Simulation summary

orthorhombic SrPdCu2Si [Imm2] by r2SCAN → Fermi-level density of states 0.49 per eV per atom
monoclinic (NH4)2Co(SO4)2·6H2O [P2_1/c] by HSE06 → calculated minimum direct band gap 5.08 eV
orthorhombic Tl2MgBrCl3 [Immm] by r2SCAN+rVV10 → VB1–VB2 splitting 0.97 eV
monoclinic K5TeO6 [C2/m] by r2SCAN → ρλ along the worst axis 185 ×10⁻¹⁶ Ω m², transport spin polarization -100 %
tetragonal Ba2Rh4SnSb3 [P-4m2] by r2SCAN → NN Rh–Sb separation 2.68 Å, NN Rh–Sn separation 2.68 Å, NN Ba–Sb separation 3.54 Å
monoclinic NaCrBr4 [C2/m] by r2SCAN+U+rVV10 shifted to the HSE06 gap → refractive index for 589 nm light polarised at an angle of 36° to the a-axis 2.07, index of refraction along b at a wavelength of 589 nm 2.15, RI at 589 nm (49° from the c axis) 2.15
IrCu7Zn4 [P-1] by r2SCAN → V/N 12 A^3/atom
Rb2TlIrO4 [I-4m2], 193Ir Mössbauer spectrum by r2SCAN → δ_IS (Ir, rel. to Ir metal) 2.71 mm/s
Pt2Sn [Pnma] by r2SCAN → ε_2^inter(3 eV) 14, ε_2^inter(5 eV) 9.2
RbHg2ScF8 [P-1] by r2SCAN shifted to the HSE06 gap → photon energy at which the direct absorption coefficient reaches 1 μm⁻¹ 5.05 eV, calculated onset energy in excess of the band gap E_g 0.66 eV, photon energy at which the direct absorption coefficient reaches 10 μm⁻¹ 6.14 eV, direct absorption coefficient at 589 nm 0.00 per μm, photovoltaic efficiency limit of a 0.5 μm film from direct optical transitions 0.0 %
triclinic MgMn5Cr(PO4)6 [P1] by r2SCAN+U → O 2p orbital occupancy per atom 5.1, occupied O 2p band center relative to the valence band maximum -3.67 eV
monoclinic Ti4Ta3 [P2_1/m] by r2SCAN → calculated SOC-corrected band gap 0.00 eV
EuB2O4 [Pbcn] by r2SCAN → magnitude of the B quadrupole coupling constant 2.46 MHz, highest ν_NQR(B) 1.29 MHz
trigonal ordered Rb0.5K0.5SnAs [P3m1] by r2SCAN+rVV10 → VB1–VB2 splitting 0.71 eV
monoclinic Cu2VTe3 [C2/m] by r2SCAN → density of states at the Fermi level with spin-orbit coupling 0.29 per eV per atom
monoclinic Ta4Nb2C5 [C2/m] by r2SCAN → Ta 5d orbital occupancy per atom 3.8, Nb 4d orbital occupancy per atom 4.0, occupied Nb 4d band center relative to the Fermi level -4.35 eV, C 2p orbital occupancy per atom 3.3, occupied C 2p band center relative to the Fermi level -5.11 eV